Calculated properties

With HSE06-D3(BJ)//r2SCAN+rVV10, we obtain for the etch step (*Ge)GeF3 + HF(g) → *GeH + GeF4(g) (HF breaking the last Ge-Ge back bond; once the site has reacted with 2 F2) on Ge(110), with one F on each top Ge atom (1.36 nm² cell) (remark: its k-points omit Γ, so the gap may be too wide) a calculated electronic gap of the starting thin slab model, counting surface states of 2.37 eV, a slab HOMO energy vs. vacuum before the reaction step of -7.99 eV, an E_LUMO (slab, before reaction, vs. vacuum) of -5.62 eV and a calculated HOMO–LUMO gap of the thin slab at the transition state, including surface states of 2.32 eV.

Calculations on an additional indium atom in the amorphous Y2O3 matrix (charge +1, mean over cells' lowest sites) with DFT-r2SCAN (remark: this method missed its lab check; a learned potential made the glass) yield a first-neighbour distance of the In atom of 2.15 Å.

With DFT-r2SCAN, we obtain for an O atom (bonded to 2 In and 1 Zn; 2.76 Å from the defect) at an O vacancy with one H 2.5 Å away (charge -1; as H on metal; the missing O was bonded to 3 In; the metals nearest to the vacant site are In at 1.9 Å, In at 2.2 Å, In at 2.4 Å, In at 2.5 Å and Ga at 3.6 Å) in amorphous In-Ga-Zn oxide (In:Ga:Zn = 5:1:6) (remark: such values missed their lab check; a learned potential made the glass; it may ionize in a larger cell; metals trap two of the electrons, and in HSE06 such forms are almost never as stable as charge +1; includes a lasting rearrangement of the glass) a ¹⁷O quadrupole coupling constant (C_Q) of 5.24 MHz and a quadrupole asymmetry parameter η of 0.15.

Calculations on an O atom (bonded to 1 In and 2 Ga at 1.97 to 2.11 Å) in amorphous In-Ga oxide (In:Ga = 1:2) (defect-free, quenched sample 3) with r2SCAN with semicore states (remark: such values missed their lab check; a learned potential made the glass) yield a ¹⁷O quadrupole coupling constant (C_Q) of 3.77 MHz.

Calculations on Sn substituted for one Si atom 5.1 Å below the Si-terminated C49-TiSi2(021) surface (axes a < c < b) with RPBE on rescaled rev-vdW-DF2 geometries (remark: the same calculation in rev-vdW-DF2 missed its lab check on pure metals; the real surface would probably be partly covered by its own adatoms) yield a substitution energy referenced to solid α-Sn and solid Si of 1.36 eV.

Calculations on As on Ga's site at the perfect screw dislocation in GaP (space group F-43m) (Burgers vector 1/2⟨110⟩, line along ⟨110⟩, core structure: glide set, reconstructed with a double period, one defect per 15.4 Å of line) with DFT-r2SCAN (remark: not checked against measurements) yield a +2/+1 charge-state transition energy at the dislocation core, referenced to the bulk valence band edge of 0.65 eV, a +1/0 charge-state transition energy at the dislocation core, referenced to the bulk valence band edge of 0.67 eV, a 0/-2 charge-state transition energy at the dislocation core, referenced to the bulk valence band edge of 1.07 eV, a (+2/+1) transition level above the bulk valence band maximum for the defect in bulk material of 0.43 eV and a (+1/0) transition level above the bulk valence band maximum for the defect in bulk material of 0.87 eV.

Calculations on near-surface N migration away from the bulk at stepped Rh(211) (1.4 N atoms/nm², from its most stable site up to 2.15 Å deep to that on the surface) with RPBE on rescaled rev-vdW-DF2 geometries (remark: the same calculation in rev-vdW-DF2 missed its lab check) yield a zero-point-exclusive overall barrier height of 0.20 eV.

With DFT-HSE06, we obtain for a complex of Ga-site Be and a H interstitial in beta-gallium(III) oxide (charge +1, spin 1/2, on the Ga site with 4 O at a mean 1.84 Å, about C1 symmetry, nucleus: O with 1 Be at 1.73 Å and 2 Ga at 1.93 to 2.11 Å, with the most spin) an isotropic ¹⁷O HFCC of -67.8 MHz, an anisotropic ¹⁷O hyperfine coupling constant b (A∥ = a + 2b) of -114 MHz, a quadrupolar coupling constant χ of oxygen-17 of -9.93 MHz, a η of 0.24, an integrated spin magnetization in the atom's Voronoi volume of 0.734 electrons and a s-orbital spin population in the atom's PAW sphere of 0.014 electrons.

With TASK, we obtain for a regular Ge-Ge bond with an added F atom near the nitrided GeO2/Ge(001) interface (1.1 Å into the Ge from interface 2) (remark: one site in one model; shallow levels aren't counted; the passivant doesn't stay bonded at the defect) a q(EF = E_VBM), Ge of 1 e and a stable charge state with the Fermi level at the conduction band minimum of Ge of -1 e.

With HSE06 (relaxed in HSE06), we obtain for a substitutional H on an O site in amorphous tin zinc oxide (Sn/Zn = 1/1) (remark: a learned potential made the glass; not checked against measurements; in r2SCAN it would probably ionise first at some sites) a σ(Em,min) over sites, metal-bound H → OH, q = +1 of 0.37 eV.

Calculations on the band of the antisymmetric Si-O stretch of O bonded to two Si (the lower in wavenumber of 2 such; one mode per cell) at the reacting site after the step O-H* + O-SiMe2(NMe2)* → (O)2SiMe2* + HNMe2 (earlier: SiMe2(NMe2)2 binds at O-H and loses NMe2 as HNMe2) on amorphous SiO2 surface carrying 4.1 × 10¹⁴ OH/cm² (1.5 nm² cell) with r2SCAN+rVV10 (remark: not checked against measurements; one small patch, and a learned potential made the glass; the product may have lower forms) yield a per-cell infrared absorption intensity for light polarized normal to the surface of 0.3 km/mol.

Calculations on a Ga atom (bonded to 5 O; 3.36 Å from the defect) at an O vacancy holding one H (charge -1; as H on metal; the missing O was bonded to 3 Ga; nearest metals Ga at 1.6 Å, Ga at 2.1 Å, Ga at 2.2 Å, Zn at 3.2 Å and Ga at 3.6 Å) in amorphous gallium zinc oxide with an atomic Ga:Zn ratio of 5:1 with DFT-r2SCAN (remark: not checked against measurements; a learned potential made the glass; metals trap two of the electrons; without the cell's charged background, about 0.2 eV higher per unit of positive charge; with the core hole its sign may differ) yield an initial-state Ga 1s binding energy relative to the average for gallium in the defect-free film of -0.41 eV and an initial-state ΔBE(Ga 1s) vs. the same atom without the defect of -0.35 eV.

Calculations on solid W(C5H5)(allyl)(CO)2 (molecular crystal, space group P21/c, 8 formula units per primitive cell, hypothetical packing copied from the Cr analogue, an ordered model of a disordered crystal) with rev-vdW-DF2 yield a d_avg(W–C) of 2.256 Å, a shortest intermolecular d(O···H) of 2.26 Å, a shortest intermolecular d(C···H) of 2.54 Å, a minimum intermolecular C–C distance of 3.15 Å and a shortest intermolecular d(W···C) of 4.34 Å.

Calculations on the reaction NH3* + I* → NH2* + HI* on Mo(110) precovered with 6.2 I per nm² (1.12 nm² cell) with harmonic transition-state theory on r2SCAN+rVV10//rev-vdW-DF2 (remark: the same calculation in rev-vdW-DF2 missed its lab check on clean surfaces' barriers; the barrier may be too high, as the path starts above the reactants' lowest state) yield a log₁₀(k1/s⁻¹), forward step, per site with θ = 1 for each adsorbed reactant, T = 200 °C of -6.6, a log₁₀(k1/s⁻¹), forward step, per site with θ = 1 for each adsorbed reactant, T = 300 °C of -3.2, a log₁₀(k1/s⁻¹), forward step, per site with θ = 1 for each adsorbed reactant, T = 400 °C of -0.8 and a log10 of the reverse rate coefficient in s⁻¹ per surface site at 300 °C, for unit coverages of the reacting species of 10.6.

With DFT-HSE06, we obtain for Al on Hf's site next to W on Hf's site in HfZrO4 (space group Pc) (an ordered alloy, in its lowest form at each charge) (remark: the supercell may bias an open shell's anisotropy; not checked against measurements) a thermodynamic transition level ε(0/-1) relative to the valence band maximum at a hydrostatic volumetric strain of -1.5% of 3.906 eV, a thermodynamic transition level ε(0/-1) relative to the valence band maximum at a hydrostatic volumetric strain of +1.5% of 3.834 eV, a Fermi level above EV at which the stable charge state changes between 0 and -1, with -2% biaxial strain in the (001) plane of 3.899 eV, an ε(0/-1) − E_VBM under [100] uniaxial stress at -1% strain of 3.840 eV and an ε(0/-1) − E_VBM under [100] uniaxial stress at +1% strain of 3.892 eV.

Calculations on adsorbed N2O on clean AlN(10-10) (coverage 1.08 per nm², intact) with HSE06-D3//r2SCAN+rVV10 (remark: not checked against measurements) yield an adsorbate binding energy Eb (more negative = stronger binding) of -1.84 eV.

With ωB97X-D3(BJ), we obtain for the gas-phase reaction between SiCl(CH3)3 and atomic O yielding SiCl(CH2)(CH3)2 and OH by abstraction a reaction entropy change ΔS at 298 K and a pressure of 1 bar of 40.4 J/(mol K) and a change in zero-point energy on reaction of -13.7 kJ mol⁻¹.

Calculations on P substituting for Ir at the coincidence interface of IrAl(110) with Ta-terminated WC-type TaN(0001) (substituting on the most open Ir site, one solute atom per 1.14 nm², matched at 9:16 surface cells, rotated by 5.9°, TaN strained by -0.4% and -4.2%) with DFT-r2SCAN (remark: not checked against measurements; an idealized interface, with no sites tried inside the TaN) yield a solute segregation energy, referenced to a substitutional site in bulk IrAl (negative values favour segregation) of -2.09 eV.

With DFT-PBEsol, we obtain for the band of the C-H stretch of CH3 bonded to C (the higher in wavenumber of 2 such; 2 modes per cell) at the reacting site after the step SiH3(NiPr2) → SiH3* + NiPr2* on bare (0001)-oriented Ru (1.0 nm² cell) (remark: not checked against measurements; the product may have lower forms) a per-cell infrared absorption intensity for light polarized normal to the surface of 20 km/mol.

Calculations on Ge on Si's site next to Se on Si's site in diamond cubic Si (space group Fd-3m) (charge +1, spin 1/2, about C3v symmetry, nucleus: Si with 4 Si at 2.35 to 2.36 Å, 5.78 Å from the atom with the most spin, mean of 3 alike) with r2SCAN on HSE06 geometries (remark: probably depends on the cell's size; the isotropic part lacks core polarization) yield a ²⁹Si Fermi contact term of -16.3 MHz and a ²⁹Si anisotropic HFCC A_aniso (A∥ = A_iso + 2A_aniso) of -0.58 MHz.

With CCSD(T)//ωB97X-D3(BJ), we obtain for the gas-phase protolysis SiBr2Cl2 + HCl → SiBrCl3 + HBr (remark: the same calculation in ωB97M-V missed its lab check on activation energies; its basis overbinds saddles with such heavy atoms, so the barrier is probably too low) an enthalpy of the singlet transition state relative to the separated reactants at 298 K of 171.9 kJ mol⁻¹.

Calculations on Mg on Hf's site next to Ta on Hf's site in HfO2 (space group Pca21) (charge 0, spin 1/2, about C1 symmetry, nucleus: O with 3 Hf at 2.05 to 2.15 Å, 2.76 Å from the atom with the most spin) with r2SCAN on HSE06 geometries (remark: this charge is never the stable one; the electron may be partly the host's own) yield a quadrupolar coupling constant χ of oxygen-17 of 2.20 MHz and an integrated spin magnetization in the atom's Voronoi volume of 0.026 electrons.

With DFT-HSE06, we obtain for a complex of Si-site Al and C-site F in 4H-silicon carbide (space group P63mc, #186) (in its lowest form at each charge) (remark: not checked against measurements) a formation enthalpy change ΔHf of the defect (q = +2, EF = E_VBM) at -1.5% hydrostatic volumetric strain of 144 meV, a formation enthalpy change ΔHf of the defect (q = +2, EF = E_VBM) at +1.5% hydrostatic volumetric strain of -145 meV, a ΔE_form (-2% biaxial strain, (001) plane, q = +2, EF at VBM) of 431 meV, a ΔE_form (+2% biaxial strain, (001) plane, q = +2, EF at VBM) of -155 meV, a formation energy at -1% strain under [100] uniaxial stress relative to the unstrained crystal, charge state +2, energetically most favourable orientation, Fermi level at the valence band maximum of 169 meV and a formation energy at +1% strain under [100] uniaxial stress relative to the unstrained crystal, charge state +2, energetically most favourable orientation, Fermi level at the valence band maximum of -20 meV.

Calculations on the reaction Zr(CH3O)(MeCp)2(CH3)(g) + 2 [Al(N(CH3)2)3]2(g) → ZrAl3(s) + Al(MeCp)(g) + 7/6 cyclo[C(CH2)CHCHCHCH](g) + 12 CH3NCH2(g) + CO(g) + 9 H2(g) with optB88-vdW//rev-vdW-DF2 (remark: this method missed its lab check, putting depositions too far uphill) yield a ΔEel for the reaction of 28.03 eV, a ΔG at 200 °C with each gas at 1 bar of 9.65 eV, a ΔG at 300 °C with each gas at 1 bar of 6.46 eV and a ΔG at 400 °C with each gas at 1 bar of 3.25 eV.